DFT results

formula	case	functional	remark	result
A-type lanthanum oxide	Hf–Si defect pair (Hf<sub>La</sub>–Si<sub>La</sub>), charge +2, at a 4-fold site of O, C1 but nearly Cs symmetry, local vibrational mode: the 3rd highest of 4 found about its light atoms, mainly a stretch of O-Si	HSE06 at r2SCAN's lattice	its lab check passed, but had no case like this	wave number within the harmonic approximation 826 1/cm
adsorbed Ni monomer on ML 1T-PtSe<sub>2</sub>	-	HSE06+D3(BJ)//r2SCAN+rVV10	the same calculation in r2SCAN+rVV10 missed its lab check on metal adatoms	adsorption energy relative to the free atom (negative = bound) -1.620 eV